Computed values

crystal  space group  method  result  expt.
Ca2(C2O4)(O2)  C2/m  r2SCAN meta-GGA  formation enthalpy -1.92 eV/atom  CaCO3 (calcite, R-3c): formation enthalpy = -1206.9 kJ/mol (298 K)
Sr2IrO5  Pnma  r2SCAN meta-GGA  K0 100 GPa  -
CaNb2S6  P1  r2SCAN meta-GGA  largest atomic magnetic moment 0.44 Bohr magnetons; saturation magnetization 0.00 T; magnitude of the spin polarisation of the Fermi-level density of states 0.00 %; min(E_non-FM) − EFM -16 meV per magnetic atom  -
SrMnWO6  Pna21  r2SCAN+U  ρ 6.47 g/cm³; E_compound − E_competing phases 58 meV per atom  -
SrZnNiO3  Pmc21  r2SCAN+U  volume per atom 12.1 Å³ per atom  -
Mn2CoNiAs2  R3m  r2SCAN meta-GGA  largest atomic magnetic moment 3.67 Bohr magnetons; saturation magnetization 0.95 T; magnitude of the spin polarisation of the Fermi-level density of states 84 %; min(E_non-FM) − EFM 62 meV per magnetic atom  -
double perovskite Sr2MgOsO6  -  HSE06 hybrid DFT  theoretical band gap 0.86 eV  -
GeI2  Fd-3m  r2SCAN, under hydrostatic pressure  bulk modulus under hydrostatic pressure 16 GPa  -